{"formula": "cubic diamond (C)", "case": "Zr_C center, charge -1, spin 1/2, about D2d symmetry, nucleus: C with 4 C at 1.54 to 1.55 Å, 4.37 Å from the atom with the most spin, mean of 8 alike", "xc": "DFT-HSE06", "¹³C hyperfine A-tensor eigenvalue closest to zero [MHz]": 6.54, "middle principal component of the carbon-13 HFC tensor (ordered by magnitude) [MHz]": 6.63, "largest-magnitude principal component of the carbon-13 HFC tensor [MHz]": 7.76, "core polarisation term of the ¹³C isotropic HFCC [MHz]": -0.15}
{"formula": "4H-SiC", "case": "P_C-O_i associate, 4H polytype, charge 0, spin 1/2, on the quasi-cubic site of C, about C1 symmetry, nucleus: C with 4 Si at 1.87 to 1.89 Å, 4.44 Å from the atom with the most spin", "xc": "DFT-HSE06", "remark": "this charge is never the stable one; probably depends on the cell's size; sensitive to the k-mesh", "¹³C hyperfine A-tensor eigenvalue closest to zero [MHz]": 38.2, "middle principal component of the carbon-13 HFC tensor (ordered by magnitude) [MHz]": 38.3, "largest-magnitude principal component of the carbon-13 HFC tensor [MHz]": 40.0, "core polarisation term of the ¹³C isotropic HFCC [MHz]": 0.44}